DFT results

r2SCAN meta-GGA predicts that Ba2SrTi2O7 [I4/mmm] has a density of 5.69 g/cm³.

r²SCAN+rVV10 predicts that Bi$_4$As$_3$S [Pm] has a density of 8.41 g/cm³.